| Formula | Space group | Theory | Result |
|---|---|---|---|
| tetragonal NaPbOCl | P4/nmm, no. 129 | r²SCAN+rVV10, averaged at 300 K | mean hole mass 6.98 mₑ |
| PtThTe | P4/nmm | r2SCAN | volume 26.5 Å³ per atom |
| hexagonal YMgTl | P6̄2m, no. 189 | r²SCAN+rVV10 | net moment 0.00 μB per atom |
| rhombohedral Sr₂YN₂ | R3̄m, no. 166 | PBEsol | volume 21.8 Å³ per atom |
| triclinic Hg₂P₂O₇·2H₂O | P1̄, no. 2 | a fit to the RPA's screening (on r²SCAN's bands) | inverse range of the screening 1.38 Å⁻¹ |
| triclinic SiB₂O₅ | P1, no. 1 | r²SCAN+rVV10 | volume 12.8 Å³ per atom |
| trigonal SrMg₃Sb₂H₂ | P3̄m1, no. 164 | r2SCAN | volume 22.1 Å³ per atom |
| trigonal CsLuS₂ | P3̄m1, no. 164 | HSE06 | computed least direct gap 3.31 eV |
| Ti2CuAl | P4/mmm | HSE06 | net moment 0.50 μB per atom |
| Rb2AgSbCl6 | Fm-3m | r²SCAN+rVV10 | net moment 0.00 μB per atom |
| tetragonal ordered Cs₀.₅Rb₀.₅N₃ | P4/m, no. 83 | r2SCAN | shear modulus 7 GPa; Young's modulus 18 GPa |
| K3OBr | Pm-3m | r2SCAN | electronic permittivity 2.71 |
| tetragonal LiBTe₂ | I4̄2d, no. 122 | r2SCAN | net moment 0.00 μB per atom |
| orthorhombic Sr₂CaICl₅ | Pca2₁, no. 29 | HSE06 | computed least direct gap 5.18 eV |
| tetragonal Pr₃Ta₂N₆ | I4/mmm, no. 139 | PBEsol, quasi-harmonic to first order | mean linear thermal expansion from 300 to 1000 K by PBEsol 9.3 10⁻⁶/K; mean linear thermal expansion at 300 K by PBEsol 8.4 10⁻⁶/K; mean Grüneisen parameter at 300 K by PBEsol 1.94; thermal pressure coefficient at 300 K by PBEsol 4.44 MPa/K |
| monoclinic Ti(SeO₃)₂ | P2₁, no. 4 | PBEsol | largest coupling of a shear thickness vibration 19.7 %; largest transverse coefficient e31,f of a clamped film 0.65 C/m² |
| rhombohedral CsSc(CO₃)₂ | R3̄m, no. 166 | HSE06 | computed band gap 5.07 eV |
| tetragonal ThNiSi | I4₁md, no. 109 | r2SCAN | net moment 0.00 μB per atom |
| PtTl | P6/mmm | phonons alone in PBEsol, at 300 K | mean free path of electrons at 300 K 14.3 nm |
| orthorhombic AgSe₂ | Pnnm, no. 58 | PBEsol | energy of formation -0.04 eV per atom |
| Cs2Pb2ClF5 | Imm2 | r2SCAN | electronic permittivity by r2SCAN 2.93 |
| rhombohedral K₃SbBr₆ | R3̄, no. 148 | r²SCAN+rVV10, calibrated | isomer shift of ¹²¹Sb -9.92 mm/s |
| vacancy-ordered double perovskite Cs₂SnBr₆ | Fm3̄m, no. 225 | HSE06 | computed band gap 2.36 eV |
| Sr3V2O8 | R-3m | r2SCAN | density 4.48 g/cm³; energy above competing phases -101 meV/atom; cohesive energy 6.01 eV/atom |